Formula, System, Theory, Remark, Result
unsupported (101) nanosheet comprising 8 cationic layers of orthorhombic Pca21-ZrO2, "polar axis c, with 4 H2O taken up on each face per 37 Å² cell", one-shot HSE06 on r²SCAN+rVV10 orbitals and geometries, this method missed its lab check; it may have no barrier to the lower form; some molecules are loosely bound and turn easily; sensitive to the arrangement of H; only metastable; the k-mesh can miss a band edge, ionization energy (IE) from the bulk VBM at the face with positive polarization charge 5.36 eV; bulk-based ionization potential (IP) of the negative polar face 8.27 eV
unsupported (001) nanosheet comprising 2 cationic layers of orthorhombic Pca21-Hf0.5Zr0.5O2, "polar axis c, Hf and Zr in alternate planes, bare, faces named by its polarization as cut", r²SCAN+rVV10, "not checked against measurements; the film left that phase as it relaxed, and what it became depends on the search; the k-mesh can miss a band edge", ionization potential of the positively poled surface 7.51 eV; VBM depth below the vacuum level of the negative polar face 7.51 eV; EA (positive polar face) 2.92 eV; electron affinity of the negative polar surface 2.92 eV; calculated energy band gap (counting any surface states) 4.59 eV
freestanding HfO2 thin film with (111) surfaces and 5 cation layers derived from the cubic P-43m structure, "at -6% biaxial strain, bare, held to its symmetry", r²SCAN+rVV10, the same calculation in HSE06 missed its lab check; keeps its phase only while its symmetry is held; the k-mesh can miss a band edge, ionization energy (IE) from the bulk VBM at the face with positive polarization charge 7.62 eV; bulk-based ionization potential (IP) of the negative polar face 7.94 eV